r2SCAN run on substitutional Mo on W sites at the (114)[1-10] symmetric tilt grain boundary of C11b-WSi2, W substitutional site, 2.5 Å off the boundary plane, 1 solute/0.82 nm² (remark: not checked against measurements) finished: segregation energy from substitutional solution in the WSi2 bulk (negative when the solute is bound) = -0.04 eV